Computed values

When Na2CdSnS4 [I-42m] is calculated with r2SCAN+rVV10, the crystal density is 3.84 g cm⁻³, the energy above the lowest-energy combination of other phases is 64 meV atom⁻¹ and the E_coh per atom is 3.34 eV per atom.
We ran DFT-r2SCAN on orthorhombic SbOF (antimony(III) oxyfluoride) [#62] and found that its crystal density is 4.53 g cm⁻³, its energy above the lowest-energy combination of other phases is 20 meV atom⁻¹ and its E_coh per atom is 3.98 eV per atom.
We ran DFT-r2SCAN on tetragonal HfCo2Ge2 [#139] and found that its crystal density is 10.36 g cm⁻³, its energy above the lowest-energy combination of other phases is 109 meV atom⁻¹, its E_coh per atom is 5.04 eV per atom and its N(EF) is 0.47 per eV per atom.
When Heusler Co2MnGa [#225] is calculated with DFT-r2SCAN, the crystal density is 8.80 g cm⁻³, the E_coh per atom is 4.10 eV per atom and the N(EF) is 0.60 per eV per atom.
When LiNO3 (R-3c) is measured, the density is 2310 kg/m³ (solid near melting temperature). We ran r2SCAN+rVV10 on LiNO3 [R-3c] and found that its crystal density is 2.48 g cm⁻³, its energy above the lowest-energy combination of other phases is -281 meV atom⁻¹ and its E_coh per atom is 4.06 eV per atom.
When trigonal LiCeCo2P2 [#164] is calculated with DFT-r2SCAN, the crystal density is 6.51 g cm⁻³, the energy above the lowest-energy combination of other phases is 58 meV atom⁻¹, the E_coh per atom is 4.52 eV per atom and the N(EF) is 0.51 per eV per atom.
Experimentally, WSe2 (P63/mmc) has a density of 9.2 g/cm³ (hexagonal, 298 K). We ran r2SCAN+D4 on 2H-WSe2 [P63/mmc] and found that its crystal density is 9.09 g cm⁻³ and its energy above the lowest-energy combination of other phases is -617 meV atom⁻¹.
We ran DFT-r2SCAN on monoclinic Na2Zn(N3)4 [#12] and found that its crystal density is 2.16 g cm⁻³, its energy above the lowest-energy combination of other phases is 221 meV atom⁻¹ and its E_coh per atom is 3.93 eV per atom.
In experiments on NaNbO3 (perovskite type), the density is 4.556 g/cm³ (X-ray cell volume). When orthorhombic NaNbO3 (sodium niobium oxide) [#62] is calculated with DFT-r2SCAN, the crystal density is 4.58 g cm⁻³, the energy above the lowest-energy combination of other phases is 8 meV atom⁻¹ and the E_coh per atom is 5.94 eV per atom.
We ran r2SCAN+rVV10 on tetragonal KIr2Te2 [#139] and found that its crystal density is 9.90 g cm⁻³, its energy above the lowest-energy combination of other phases is 453 meV atom⁻¹, its E_coh per atom is 4.30 eV per atom and its N(EF) is 0.44 per eV per atom.
When Sr2HgAs2 [Cmc21] is calculated with r2SCAN+rVV10, the crystal density is 6.15 g cm⁻³, the energy above the lowest-energy combination of other phases is -35 meV atom⁻¹ and the E_coh per atom is 3.22 eV per atom.
When rhombohedral CaPrNi2O6 [#155] is calculated with DFT-r2SCAN, the crystal density is 6.20 g cm⁻³, the energy above the lowest-energy combination of other phases is 36 meV atom⁻¹ and the N(EF) is 0.15 per eV per atom.